C16H20MnN6O8 in P-1 by r²SCAN+rVV10 → elastic shear modulus 12.2 GPa, Young's modulus of elasticity 31.4 GPa, Poisson's ratio 0.29, ρ 1.83 g/cm³, bulk modulus of elasticity 22.0 GPa, universal anisotropy factor A_U 3.7
orthorhombic Pb₃O₄ in #55 by r²SCAN → elastic shear modulus 24.2 GPa, Young's modulus of elasticity 61.2 GPa, Poisson's ratio 0.27, ρ 9.55 g/cm³, bulk modulus of elasticity 38.8 GPa, universal anisotropy factor A_U 1.7 [measured: Pb3O4 (P42/mbc): density = 9.05 g/cm³ (powder)]
monoclinic CeTa₃O₉ in #12 by r²SCAN+U → elastic shear modulus 96.8 GPa, Young's modulus of elasticity 250 GPa, Poisson's ratio 0.29, ρ 8.77 g/cm³, bulk modulus of elasticity 200 GPa, universal anisotropy factor A_U 1.1
tetragonal Pt₄Zn₃Ga in #139 by r²SCAN → elastic shear modulus 73.8 GPa, Young's modulus of elasticity 197 GPa, Poisson's ratio 0.34, ρ 15.2 g/cm³, bulk modulus of elasticity 199 GPa, universal anisotropy factor A_U 0.41
triclinic Cu₃V₂F₁₂·12H₂O in #2 by r²SCAN+U → elastic shear modulus 16.1 GPa, Young's modulus of elasticity 41.8 GPa, Poisson's ratio 0.30, ρ 2.70 g/cm³, bulk modulus of elasticity 31.4 GPa, universal anisotropy factor A_U 0.87
tetragonal ordered Hf₀.₇₅Zr₀.₂₅Zn in #123 by r²SCAN → elastic shear modulus 55.3 GPa, Young's modulus of elasticity 144 GPa, Poisson's ratio 0.30, ρ 10.4 g/cm³, bulk modulus of elasticity 123 GPa, universal anisotropy factor A_U 1.7
InGaS3 in Cmc21 by r²SCAN+rVV10 → elastic shear modulus 18.3 GPa, Young's modulus of elasticity 47.6 GPa, Poisson's ratio 0.30, ρ 4.18 g/cm³, bulk modulus of elasticity 33.7 GPa, universal anisotropy factor A_U 6.4
orthorhombic Tm₂Co₃Ga₉ in #63 by r²SCAN → elastic shear modulus 76.9 GPa, Young's modulus of elasticity 192 GPa, Poisson's ratio 0.25, ρ 8.97 g/cm³, bulk modulus of elasticity 125 GPa, universal anisotropy factor A_U 0.08
triclinic La₃NiSiS₇ in #1 by r²SCAN → elastic shear modulus 32.1 GPa, Young's modulus of elasticity 82.9 GPa, Poisson's ratio 0.29, ρ 4.45 g/cm³, bulk modulus of elasticity 65.9 GPa, universal anisotropy factor A_U 0.12
Ag4ZnAl in Cmmm by r²SCAN → elastic shear modulus 23.8 GPa, Young's modulus of elasticity 66.4 GPa, Poisson's ratio 0.40, ρ 8.94 g/cm³, bulk modulus of elasticity 107 GPa, universal anisotropy factor A_U 23
monoclinic SrBi₂IrO₆ in #14 by r²SCAN → elastic shear modulus 41.9 GPa, Young's modulus of elasticity 107 GPa, Poisson's ratio 0.27, ρ 8.90 g/cm³, bulk modulus of elasticity 75.3 GPa, universal anisotropy factor A_U 0.56
TiMoCr4 in F-43m by r²SCAN → elastic shear modulus 72.7 GPa, Young's modulus of elasticity 198 GPa, Poisson's ratio 0.36, ρ 7.46 g/cm³, bulk modulus of elasticity 244 GPa, universal anisotropy factor A_U 0.20